Calculations on a neutral Pt antisite on the Pd site in a sheet of Pt3PdSe8 (platinum palladium selenide) (48-atom cell, from the pure elements) with PET-OMat-S (machine-learned potential) yield a formation energy E_f of -0.4 eV.
With HSE06, we obtain for MgCd6ZnSe8 (I-4m2) a theoretical widest gap in the density of states around EF of 1.782 eV and a theoretical occupied-unoccupied gap of 1.782 eV.
Calculations on Mo3Al2C (molybdenum aluminum carbide) (P4132, #213) with r2SCAN-L (remark: doubtful: it includes the strain energy of another functional's geometry) yield a ΔHf of -0.2 eV/atom.
Calculations on a (110) film of CoPt2Cu (about 8 Å thick, with Al for the outermost Co) with vdW-DF2 yield a N(E) within ~0.2 eV of EF of 0.848 states/eV per atom, a spin polarisation near the Fermi level of -37.98 % and a maximum local spin moment of 1.788 μB.
Calculations on a neutral Pb-site vacancy in MgPb2S2Se (I4/mmm, #139) (30-atom cell, from the pure elements) with PET-OMat-S (machine-learned potential) yield a formation energy E_f of 2.0 eV.
With BLYP, we obtain for a neutral Nb-on-Mo antisite in Hf2NbMo3 (R-3m) (24-atom cell, from the pure elements) (remark: doubtful: it includes the strain energy of another functional's geometry) a formation energy E_f of 0.4 eV.
With HSE06, we obtain for ordered Cs0.5Rb0.5LaO2 (P-6m2, #187) a theoretical widest gap in the density of states around EF of 4.451 eV and a theoretical occupied-unoccupied gap of 4.451 eV.
With OFR2, we obtain for TaMoN2 (tantalum molybdenum nitride) (P2, #3) a N(E) within ~0.4 eV of EF of 0.393 states/eV per atom.